{"formula": "ordered MgZn0.5Cd0.5PtO4", "sg": "No. 44", "case": "+1% uniaxial deformation along [010]", "xc": "PBEsol", "lowest zone-center optical phonon frequency (negative if imaginary) [1/cm]": 107.6}
{"formula": "Au3Ti", "sg": "No. 69", "xc": "HSE06", "calculated bandgap energy [eV]": 0.00}
{"formula": "ordered Zn0.5Cd0.5Al2O4", "sg": "No. 12", "xc": "HISS", "V/N [Å^3/atom]": 9.9}
{"formula": "RhTiZr2", "sg": "No. 123", "xc": "PBEsol+SOC", "calculated bandgap energy [eV]": 0.00}